DFT results

Mg4Pd5In (space group P4/mmm) | r²SCAN | mean Bader charge (Mg) 1.58 e | mean Bader charge (Pd) -1.38 e | mean Bader charge (In) 0.57 e
ScZr2Ga9 (space group P4/mmm) | r²SCAN | mean Bader charge (Sc) 1.40 e | mean Bader charge (Zr) 1.29 e | mean Bader charge (Ga) -0.44 e
CsGeON (space group Pca21) | r²SCAN | mean Bader charge (Cs) 0.82 e | mean Bader charge (Ge) 2.20 e | mean Bader charge (O) -1.36 e | mean Bader charge (N) -1.66 e
SrPd4CuSb2 (space group R-3m) | r²SCAN | mean Bader charge (Sr) 1.42 e | mean Bader charge (Pd) -0.52 e | mean Bader charge (Cu) 0.27 e | mean Bader charge (Sb) 0.19 e
Rh6Be5As (space group Cmmm) | r²SCAN | mean Bader charge (Rh) -1.34 e | mean Bader charge (Be) 1.57 e | mean Bader charge (As) 0.19 e
Sc6WTe2 (space group P-62m) | r²SCAN | mean Bader charge (Sc) 1.27 e | mean Bader charge (W) -4.03 e | mean Bader charge (Te) -1.81 e
Ba3Pd7Al2 (space group R-3m) | r²SCAN | mean Bader charge (Ba) 1.18 e | mean Bader charge (Pd) -1.00 e | mean Bader charge (Al) 1.71 e
C2H8Mn2N2Se2 (space group Pbca) | r²SCAN+rVV10 | mean Bader charge (N) -1.19 e | mean Bader charge (H) 0.21 e | mean Bader charge (Mn) 1.16 e | mean Bader charge (C) 0.34 e | mean Bader charge (Se) -1.16 e
Ca3Pd2Sb3 (space group Cmcm) | r²SCAN | mean Bader charge (Ca) 1.40 e | mean Bader charge (Pd) -0.88 e | mean Bader charge (Sb) -0.82 e
IrPd2Zn3 (space group P4/mmm) | r²SCAN | mean Bader charge (Ir) -0.73 e | mean Bader charge (Pd) -0.43 e | mean Bader charge (Zn) 0.53 e
C7H8N2 (space group I-4) | r²SCAN+rVV10 | mean Bader charge (C) 0.14 e | mean Bader charge (H) 0.20 e | mean Bader charge (N) -1.31 e
La2RhPtGe4 (space group Amm2) | r²SCAN | mean Bader charge (La) 1.58 e | mean Bader charge (Rh) -0.92 e | mean Bader charge (Pt) -1.27 e | mean Bader charge (Ge) -0.24 e
NaTlNpCl6 (space group P-31c) | r²SCAN+U | mean Bader charge (Na) 0.89 e | mean Bader charge (Tl) 0.81 e | mean Bader charge (Np) 2.37 e | mean Bader charge (Cl) -0.68 e
Co2Ir (space group Cm) | r²SCAN | mean Bader charge (Co) 0.27 e | mean Bader charge (Ir) -0.55 e
Ca10V3O12(PO4)3F2 (space group P-6) | r²SCAN | mean Bader charge (Ca) 1.66 e | mean Bader charge (V) 2.22 e | mean Bader charge (P) 3.86 e | mean Bader charge (O) -1.38 e | mean Bader charge (F) -0.86 e
MgGaMoO4 (space group Imma) | r²SCAN+U | mean Bader charge (Mg) 1.76 e | mean Bader charge (Ga) 1.94 e | mean Bader charge (Mo) 1.91 e | mean Bader charge (O) -1.40 e
Ti5Al2Sn (space group I4/mcm) | r²SCAN | mean Bader charge (Ti) 0.83 e | mean Bader charge (Al) -1.17 e | mean Bader charge (Sn) -1.82 e
Rh4Sn3Bi (space group Pm) | r²SCAN | mean Bader charge (Rh) -0.63 e | mean Bader charge (Sn) 0.67 e | mean Bader charge (Bi) 0.49 e
Cs2PtAs (space group Amm2) | r²SCAN+rVV10 | mean Bader charge (Cs) 0.71 e | mean Bader charge (Pt) -0.76 e | mean Bader charge (As) -0.65 e
KNi2P2 (space group C2/m) | r²SCAN | mean Bader charge (K) 0.80 e | mean Bader charge (Ni) 0.09 e | mean Bader charge (P) -0.49 e
La3Sn5 (space group Cmcm) | r²SCAN | mean Bader charge (La) 1.35 e | mean Bader charge (Sn) -0.81 e
Ba6Sr2Mg (space group C2/m) | r²SCAN | mean Bader charge (Ba) 0.21 e | mean Bader charge (Sr) 0.31 e | mean Bader charge (Mg) -1.67 e
C5H6ClN3O3 (space group P21/c) | r²SCAN+rVV10 | mean Bader charge (C) 0.35 e | mean Bader charge (H) 0.33 e | mean Bader charge (O) -0.58 e | mean Bader charge (N) -0.60 e | mean Bader charge (Cl) -0.23 e
RbMnPO4 (space group P21) | r²SCAN+U | mean Bader charge (Rb) 0.89 e | mean Bader charge (Mn) 1.54 e | mean Bader charge (P) 3.86 e | mean Bader charge (O) -1.57 e
CaNpP2 (space group R-3m) | r²SCAN | mean Bader charge (Ca) 1.45 e | mean Bader charge (Np) 1.72 e | mean Bader charge (P) -1.59 e
Sc5ZrZn4 (space group P4/mmm) | r²SCAN | mean Bader charge (Sc) 1.37 e | mean Bader charge (Zr) -0.96 e | mean Bader charge (Zn) -1.47 e
Y4GeTe2S (space group P2/m) | r²SCAN+rVV10 | mean Bader charge (Y) 1.70 e | mean Bader charge (Ge) -2.22 e | mean Bader charge (Te) -1.44 e | mean Bader charge (S) -1.71 e
Ca3PdZn3 (space group C2/m) | r²SCAN | mean Bader charge (Ca) 1.33 e | mean Bader charge (Pd) -1.30 e | mean Bader charge (Zn) -0.90 e
La3SnTe2 (space group Immm) | r²SCAN+rVV10 | mean Bader charge (La) 1.53 e | mean Bader charge (Sn) -1.80 e | mean Bader charge (Te) -1.39 e
NaTl2SnCl5 (space group Cmc21) | r²SCAN+rVV10 | mean Bader charge (Na) 0.89 e | mean Bader charge (Tl) 0.75 e | mean Bader charge (Sn) 1.30 e | mean Bader charge (Cl) -0.74 e
Mg4GaSn3 (space group Pmm2) | r²SCAN | mean Bader charge (Mg) 1.51 e | mean Bader charge (Ga) -1.37 e | mean Bader charge (Sn) -1.56 e
Mo4MnSiB2 (space group I4/mcm) | r²SCAN | mean Bader charge (Mo) 0.52 e | mean Bader charge (Mn) 0.54 e | mean Bader charge (Si) -0.78 e | mean Bader charge (B) -0.92 e